formula & symmetry & case & functional & remark & result \\
\hline
TiN(111), with a full layer of NH in the places of the next N & - & Si atom (in C4H13N2Si; bonded to H and 2 N, and to N of the surface) of the adsorbed product of the step N-H* + SiH(NMe2)3 → N-SiH(NMe2)2* + HNMe2, coverage 1.08 per nm² & r²SCAN on r²SCAN+rVV10 geometries & an idealized termination; the product may have lower forms & Bader atomic charge q(Si) in the electronic ground state 2.97 e \\
pristine (110) facet of rutile-type SnO$_{2}$ & - & Si atom (in C3H9Si; bonded to 3 C, and to O of the surface) of reacted SiMe3Cl (split into C3H9Si (on O) and Cl (on Sn)), surface coverage 0.78 nm⁻² & r²SCAN on r²SCAN+rVV10 geometries & other products may be lower & Bader atomic charge q(Si) in the electronic ground state 2.88 e; q$_{Bader}$(Si) with the core hole (hole charge included) 2.15 e; Bader electrons gained by the adsorbate upon core-hole creation (overestimates the charge transfer) 0.26 \\
bare ($\bar{1}$11) surface of monoclinic HfO$_{2}$ & - & Si atom (bonded to 4 H, and to O of the surface) of intact adsorbed SiH4, surface coverage 0.76 nm⁻² & r²SCAN on r²SCAN+rVV10 geometries & at best metastable, as a reacted form is lower & Bader atomic charge q(Si) in the electronic ground state 2.78 e; q$_{Bader}$(Si) with the core hole (hole charge included) 2.05 e; Bader electrons gained by the adsorbate upon core-hole creation (overestimates the charge transfer) 0.40 \\
zircon (ZrSiO$_{4}$) & - & oxygen vacancy neighboring hydrogen at an interstitial site (V$_\text{O}$–H$_\text{i}$), charge +1, atom: Si with 1 H at 1.52 Å and 3 O at 1.61 Å, 1.5 Å from the defect & r2SCAN meta-GGA & the H fills the vacancy & ground-state q$_{Bader}$(Si) 3.08 e; defect-induced change in the Bader charge on silicon -0.11 e \\
bare β-Si3N4(0001) & - & surface Si atom (bonded to 4 N; 0.5 Å below the adsorbate-free surface's top heavy atom) beside reacted CHF3 (split into CHF (on N) and 2 × F (on Si)), coverage 0.67 per nm² & r²SCAN on r²SCAN+rVV10 geometries & the surface is metastable, as it has a lower form; other products may be lower & Bader atomic charge q(Si) in the electronic ground state 2.90 e \\
(100)-oriented Si$_{0.5}$Ge$_{0.5}$ with a bare surface (tilted dimers, p(2×2) superstructure) & - & surface Si atom (bonded to Si and 2 Ge, and to In of the adsorbate; 0.4 Å below the adsorbate-free surface's top heavy atom) beside reacted InMe3 (split into CH3In (on Ge and Si), CH3 (on Ge) and CH3 (on Si)), surface coverage 0.82 nm⁻² & r²SCAN on r²SCAN+rVV10 geometries & one random arrangement of the alloy; other products may be lower & Bader atomic charge q(Si) in the electronic ground state 0.00 e; q$_{Bader}$(Si) with the core hole (hole charge included) -0.88 e \\
bare Si(111), with adatoms and rest atoms (2×2) & - & surface Si atom (bonded to 3 Si, and to C of the adsorbate; 1.2 Å below the adsorbate-free surface's top heavy atom) beside reacted acetic acid (inserted into a surface Si-Si bond), coverage 0.65 per nm² & r²SCAN on r²SCAN+rVV10 geometries & the real surface's full reconstruction is left out; other products may be lower & Bader atomic charge q(Si) in the electronic ground state 0.59 e; q$_{Bader}$(Si) with the core hole (hole charge included) -0.79 e \\
4H-SiC & - & boron on the carbon site neighboring fluorine at an interstitial site (B$_\text{C}$–F$_\text{i}$), polytype 4H, defect charge +2, C position with 4-fold Si coordination at 1.89 Å & r2SCAN meta-GGA & - & Bader partial charge q on one silicon atom lying 2.2 Å from the defect center 2.76 e; average Bader charge of 2 Si atoms 2.3 Å from the defect center 2.65 e; Bader partial charge q on one silicon atom lying 2.5 Å from the defect center 2.71 e; average Bader charge of 4 C atoms 3.0 Å from the defect center -2.73 e; average Bader charge of 2 C atoms 3.1 Å from the defect center -2.71 e; average Bader charge of 4 C atoms 3.3 Å from the defect center -2.71 e \\
hydroxylated monoclinic ZrO2(-111), with 4.5 bridging OH per nm² & - & Si atom (bonded to 2 H and 2 Cl, and to 2 O of the surface) of intact adsorbed SiH2Cl2, coverage 0.75 per nm² & r²SCAN on r²SCAN+rVV10 geometries & at best metastable, as a reacted form is lower; a bond of the surface opens & Bader atomic charge q(Si) in the electronic ground state 2.92 e; q$_{Bader}$(Si) with the core hole (hole charge included) 2.33 e; Bader electrons gained by the adsorbate upon core-hole creation (overestimates the charge transfer) 0.41 \\
wurtzite AlN & P63mc & B on Al's site next to Si on Al's site, charge -1, atom: Si with 4 N at 1.68 to 1.80 Å, part of the defect & r2SCAN meta-GGA & - & ground-state q$_{Bader}$(Si) 3.02 e \\
bare GaN(10-10) & - & Si atom (bonded to 2 H and 2 I) of intact adsorbed SiH2I2, coverage 1.01 per nm² & r²SCAN on r²SCAN+rVV10 geometries & at best metastable, as a reacted form is lower; less sure, as electrons probably drifted into a level that the hole pulls down & q$_{Bader}$(Si) with the core hole (hole charge included) 0.97 e; Bader electrons gained by the adsorbate upon core-hole creation (overestimates the charge transfer) 0.31 \\
beta-Ga$_{2}$O$_{3}$ & C2/m & magnesium on the gallium site neighboring silicon on the gallium site (MgGa–SiGa), charge 0, on the Ga site with 6 O at 1.94 to 2.07 Å and the Ga site with 4 O at 1.84 to 1.87 Å, atom: Si with 4 O at 1.63 to 1.67 Å, part of the defect & r2SCAN meta-GGA & - & ground-state q$_{Bader}$(Si) 3.20 e \\